Calculated properties

## barium iridium germanide (Ba₃Ir₄Ge₁₆) [Fmmm], Ca-for-Ba substitution (CaBa) (18-fold site), 1 in 6
DFT-r2SCAN results
unit-cell parameter a: 9.245 Å
lattice constant b: 9.248 Å
c: 22.35 Å
average distance from the dopant site to its 18 nearest neighbors: 3.480 Å
volumetric strain based on volume per atom: -0.731 %

## ZrMnPt2 [I4/mmm]
PET-OMat-S (machine-learned potential) results
formation energy from the elements: -0.76 eV per atom

## Sr4O3F2 [C2/m], (110) surface, 10.2 Å film
DFT (LDA) results
valence band maximum below the vacuum level: 3.97 eV

## Ni6Si7Ge [Pm]
PET-OMat-S (machine-learned potential) results
formation energy from the elements: -0.33 eV per atom

## Ga8Te5Se2S [Pm]
PET-OMAD-S+D3(BJ) (machine-learned potential) results
V/N: 25.9 Å3/atom

## strontium vanadium oxide (SrV₃O₈) [C2/m], (100) surface plane, 12.9 Å film
DFT-r2SCAN results
valence band maximum below the vacuum level: 5.25 eV

## B₂CaNbO₆ [R3̄], neutral B vacancy (VB), 40-atom cell
DFT-r2SCAN results
mean density of states in a window of roughly ±0.4 eV centred on E_F: 0.383 states/eV per atom

## AsPScTi₃ [Amm2]
DFT-r2SCAN results
formation energy from the elements: -1.09 eV per atom

## barium nickel oxide (BaNiO₂) [P3₁21]
DFT-r2SCAN results
theoretical E_g: 0.88 eV

## beryllium cadmium gallium selenide (Be₂Cd₅GaSe₈) [I222], far pair
PET-MAD-S 1.6 (machine-learned potential) results
remark: doubtful: the cell, or its vacuum, may be too small for this result
energy change ΔE on forming the pair from isolated defects: 0.729 eV

## GaLaOSe₂ [Pca2₁]
evGW0@r2SCAN results
theoretical largest energy gap near the Fermi level: 2.955 eV
theoretical E_LUMO − E_HOMO: 2.955 eV

## KNO2 [P21/c], (010) surface, 4.8 Å film
DFT-HSE06 results
theoretical lowest direct bandgap: 4.766 eV

## HfTi2C2N [I4mm], neutral C vacancy (next to 4 Hf and 2 Ti), 30-atom cell, from the pure elements
r2SCAN+SOC results
remark: doubtful: it includes the strain energy of another functional's geometry
formation energy E_f: 1.06 eV

## intermetallic WMoRuNi [Pmmm], neutral antisite Ni on the W sublattice (NiW), 32-atom cell, from the pure elements
DFT-HSE06 results
remark: doubtful: it includes the strain energy of another functional's geometry
formation energy E_f: 0.85 eV

## Hf4CoAg [P4/mmm]
DFT-r2SCAN results
theoretical E_g: 0.00 eV

## HfPd6Zn5 [Cmmm], neutral Zn-on-Pd antisite (next to 2 Hf, 4 Pd and 6 Zn), 36-atom cell
DFT-HSE06 results
mean density of states in a window of roughly ±0.4 eV centred on E_F: 0.281 states/eV per atom

## titanium niobium carbide (Ti₂Nb₂C₃) [C2/m]
r2SCAN+SOC results
mean density of states in a window of roughly ±0.2 eV centred on E_F: 0.354 states/eV per atom

## Y4PtZn2Al [R-3m], (11-20) surface, 9.9 Å film
DFT (LDA) results
theoretical E_g: 0.00 eV

## ordered CdS₀.₈₇₅Se₀.₁₂₅ [R3m], neutral interstitial Cd (Cdᵢ), 48-atom cell
DFT-r2SCAN results
greatest distance moved by any host atom: 0.451 Å

## Cs2MoOF5 [I4mm]
DFT-PBEsol results
V/N: 20.8 Å3/atom

## intermetallic Zr₃Ir [C2], Co-for-Ir substitution (CoIr), 1 in 8
PET-OMat-S (machine-learned potential) results
substitution energy E_sub: 1.47 eV

## V2NAs [P63/mmc], (11-20) surface, 7.6 Å film
DFT-r2SCAN results
mean density of states in a window of roughly ±0.2 eV centred on E_F: 0.681 states/eV per atom

## GeHfSi₂Ti₂Zr₃ [Amm2]
DFT-r2SCAN results
V/N: 18.3 Å3/atom

## ordered Mg₀.₅Zn₀.₅O(100) surface [Pmma], 10.6 Å film
r2SCAN+D4 results
valence band maximum below the vacuum level: 5.30 eV